| formula | system | theory | remark | transition level above valence band of amorphous Si3N4 (0/-1) [eV] | transition level below conduction band of amorphous Si3N4 (0/-1) [eV] | transition level above valence band of amorphous SiO2 (0/-1) [eV] | transition level below conduction band of amorphous SiO2 (0/-1) [eV] |
|---|---|---|---|---|---|---|---|
| Si dangling bond (backed by three N) near the interface of SiO2 on Si3N4 | 6.8 Å into the amorphous Si3N4 from interface 1 | HSE06 | one site in one model; a metastable level; a nearby site is lower; a lower state of another sort isn't counted; this method missed its lab check | 3.26 | 1.19 | 5.67 | 1.80 |